{"compound": "Rh2Pt", "space_group": "I4/mmm", "method": "DFT-LDA", "remark": "doubtful: it includes the strain energy of another functional's geometry", "E_f [eV per atom]": 0.00}
{"compound": "Ag3NbS4", "space_group": "P-43m", "system": "Ag-site Cd (Cd_{Ag}), 1 in 12", "method": "DFT (PBEsol)", "energy of substitution [eV]": 0.59}